Simulation summary

With RPA@PBEsol//r2SCAN+rVV10, we obtain for the reaction Br(surface) + HF(g) → F(surface) + HBr(g) on mixed Br/F-terminated Si(100)-(2×1), made from the one-Br-per-dimer-atom surface by replacing 5.1 Br per nm² with F (1.18 nm² surface cell) (remark: r2SCAN+rVV10 missed its lab check on metals) a mean energy change of the reaction on going from zero to this coverage of -0.08 eV. Calculations on the reaction O(g) → O(surface) on O adsorbed on clean Ir(111), coverage 3.9 nm⁻² (0.76 nm² surface cell) with rev-vdW-DF2//r2SCAN+rVV10 (remark: r2SCAN+rVV10 missed its lab check) yield a mean energy change of the reaction on going from zero to this coverage of -4.94 eV. Calculations on the reaction O(surface) + 2 HBr(g) → 2 Br(surface) + H2O(g) on Br-substituted α-Al2O3(0001) (initially bare, 2.9 O replaced per nm², 2 Br per replaced O) (1.37 nm² surface cell) with HSE06//r2SCAN+rVV10 (remark: not checked against measurements; a rebuilt layer, which a real surface needn't reach) yield a coverage-averaged reaction energy, 0.7 nm⁻² → this coverage of -1.50 eV. Calculations on the reaction O(surface) + 2 HCl(g) → 2 Cl(surface) + H2O(g) on hexagonal La2O3(0001), initially bare, with 7.5 O per nm² each replaced by 2 Cl (1.20 nm² surface cell) with rev-vdW-DF2//r2SCAN+rVV10 (remark: not checked against measurements; a rebuilt layer, which a real surface needn't reach) yield a mean energy change of the reaction on going from zero to this coverage of -2.55 eV and a coverage-averaged reaction energy, 5.8 nm⁻² → this coverage of -2.27 eV. With RPBE//r2SCAN+rVV10, we obtain for the reaction 1/2 Cl2(g) → Cl(surface) on initially bare In0.5Ga0.5As(110), after adsorbing 12.3 Cl per nm² (1.46 nm² cell) (remark: r2SCAN+rVV10 missed its lab check on metals; a rebuilt layer, which a real surface needn't reach; the alloy is an ordered stand-in) a mean energy change of the reaction on going from zero to this coverage of -1.30 eV and a coverage-averaged reaction energy, 11.0 nm⁻² → this coverage of -1.38 eV. Calculations on the reaction S(g) → S(surface) on S adsorbed on clean W(110), coverage 3.5 nm⁻² (0.85 nm² surface cell) with r2SCAN+rVV10 (remark: this method missed its lab check) yield a mean energy change of the reaction on going from zero to this coverage of -6.63 eV. Calculations on the reaction 1/2 O2(g) → O(surface) on Ge(111), with one H on each top Ge atom, after adsorbing 2.4 O per nm² (1.25 nm² cell) with r2SCAN+rVV10 (remark: this method missed its lab check on metals) yield a mean energy change of the reaction on going from zero to this coverage of -2.57 eV and a coverage-averaged reaction energy, 1.6 nm⁻² → this coverage of -2.61 eV. With rev-vdW-DF2//r2SCAN+rVV10, we obtain for the reaction Cl(g) → Cl(surface) on Cl-covered GaN(10-10) at a coverage of 6.1 Cl atoms/nm², starting from the clean surface (0.99 nm² surface cell) (remark: not checked against measurements; a rebuilt layer, which a real surface needn't reach) a mean energy change of the reaction on going from zero to this coverage of -2.90 eV.